First-principles data

Q: What does r²SCAN+rVV10 give for a hexagonal vanadium diboride (10-12)/trigonal Hf$_2$N$_2$S(0001) stack?
A: The shortest interfacial contact distance is 1.56 Å and the interface dipole potential step ΔV is -0.85 eV.

Task: estimate the r²SCAN+rVV10 result for a MAX-phase Ti$_2$AlN(0001)/cubic lanthanum aluminate (110) stack.
Answer: shortest interfacial contact distance 2.07 Å and interface dipole potential step ΔV 1.90 eV

Task: estimate the r²SCAN+rVV10 result for an α-Ti$_3$AlC$_2$(0001)/orthorhombic Sr$_2$PdO$_3$(001) stack.
Answer: shortest interfacial contact distance 2.02 Å and interface dipole potential step ΔV 2.02 eV

Q: What does r²SCAN+rVV10 give for a tantalum nitride (10-10) [P-62m]/rhombohedral gallium oxide (0001) stack?
A: The shortest interfacial contact distance is 1.93 Å and the interface dipole potential step ΔV is 0.09 eV.